Computed values

Rb3Tl2InO6 [C2/m, No. 12] was studied in r2SCAN, where its average nearest-neighbor distance at the 6-coordinate Rb site equals 2.848 Å.
Within optB86b-vdW, SrMgAu2Sn [I-4m2, No. 119] is found to have a calculated energy band gap of 0.00 eV.
Within MACE-MPA-0+D3(BJ) (machine-learned potential), Sn2TiS2Se4 [P-3m1] (+1.5% biaxial strain in the (0001) plane) (remark: without LO-TO splitting) is found to have a top zone-centre optical mode of 283 cm⁻¹.
Within r2SCAN, K2TeCl4 [I4/mmm, No. 139] is found to have a lowest Γ-point phonon frequency excluding acoustic modes (imaginary reported as negative) of 51.94 cm⁻¹.
Experiment gives Ni2B (I4/mcm) a band gap of 0 eV (metallic, no gap). dinickel boride [P-62m, No. 189] was studied in HISS, where its calculated energy band gap equals 0.00 eV.
SnTaNbO6 [Cm] (+0.5% biaxial strain in the (001) plane) was studied in r2SCAN, where its energy difference ΔE with respect to the unstrained lattice equals 0.401 meV atom⁻¹ and its average in-plane stress (σ_xx + σ_yy)/2 (tensile > 0) equals 0.879 GPa.
MoGaN2 [P3m1, No. 156] was studied in r2SCAN, where its mean density of states in a window of roughly ±0.2 eV centred on E_F equals 0.555 states/eV per atom and its Fermi velocity averaged over the Fermi surface equals 3.132 10⁵ m/s.
Ta2WV [P4/mmm] was studied in PBEsol (remark: without LO-TO splitting), where its top zone-centre optical mode equals 258 cm⁻¹.
Within r2SCAN, Ba3MoO6 [C2/m, No. 12] (+1.5% biaxial strain in the (001) plane) is found to have a unit-cell edge length a of 10.66 Å, a b-axis length of 6.182 Å, a cell parameter along the c axis of 6.286 Å, a density of 5.877 g/cm^3, a mean nearest-neighbour (NN) spacing of 2.145 Å and a shortest center-to-vertex distance in the O coordination polyhedron of 1.929 Å.
Within PET-OMat-S (machine-learned potential), BaMgIn2Ge [Imm2] is found to have a lowest Γ-point phonon frequency excluding acoustic modes (imaginary reported as negative) of 26.49 cm⁻¹.
tungsten triselenide [Pm-3m, No. 221] (+1.6% biaxial strain in the (001) plane) was studied in GFN1-xTB (tight binding), where its average volume per atom equals 30.2 A^3/atom.
SnPtS2TeSe [C2/m] (-2.4% uniaxial strain along [010]) was studied in r²SCAN+D3(BJ) (remark: without LO-TO splitting), where its top zone-centre optical mode equals 314 cm⁻¹.
Within LDA, cubic trisodium antimonide (-0.5% uniaxial strain along [001]) is found to have an energy difference ΔE with respect to the unstrained lattice of 0.023 meV atom⁻¹ and an applied uniaxial stress (σ > 0 for tension) of -0.051 GPa.
Na2HOBr [P21/m] was studied in SCAN0, where its calculated energy band gap equals 5.96 eV.
Within r²SCAN+rVV10, LiHfPtGa [F-43m, No. 216] is found to have an average volume per atom of 15.2 A^3/atom.
Within PET-OMAD-S (machine-learned potential), Ga2Al3P4As [Imm2] (at 4 GPa) is found to have an average volume per atom of 19.8 A^3/atom.
TaRuCo [P6_3/mmc, No. 194] (-1.5% uniaxial strain along [0001]) was studied in r2SCAN, where its unit-cell edge length a equals 4.239 Å, its cell parameter along the c axis equals 5.204 Å, its density equals 13.98 g/cm^3, its mean nearest-neighbour (NN) spacing equals 2.499 Å, its shortest center-to-vertex distance in the Co coordination polyhedron equals 2.447 Å and its distance from cobalt to the furthest atom in its first coordination sphere equals 2.772 Å.
CdMg3O4 [P-4m2, No. 115] was studied in r2SCAN, where its lowest Γ-point phonon frequency excluding acoustic modes (imaginary reported as negative) equals 88.47 cm⁻¹.
Within HSE06, ZrPdZn2 [Imm2, No. 44] is found to have an average volume per atom of 16.3 A^3/atom.
BaYAgTe3 [Cmcm, No. 63] was studied in PBEsol (remark: doubtful), where its mean clamped-ion dielectric constant equals 9.523 and its long-wavelength index of refraction (isotropic average) equals 3.086.
Within PET-OMat-S (machine-learned potential), Fe3Al2Pb [P-3m1, No. 164] is found to have an elastic modulus C44 of 67.84 GPa, a polycrystalline Poisson's ratio ν (Hill average) of 0.306, a speed of sound (longitudinal, polycrystalline) of 4.992 km s⁻¹, an isotropic aggregate V_S of 2.639 km s⁻¹ and an elastic-constant Debye temperature T_D of 368.2 K.
Ga2Al2PN3 [Pmm2, No. 25] was studied in r2SCAN (remark: doubtful: the gap is so narrow that the bands may be crossed or inverted), where its calculated energy band gap equals 0.09 eV.
InBNP [P3m1] (at 5 GPa) was studied in HSE06, where its calculated lowest direct band-gap energy E_dir equals 0.809 eV.
Within AM05, SnPbGe7Si [Cm, No. 8] is found to have an enthalpy of formation of 0.10 eV per atom.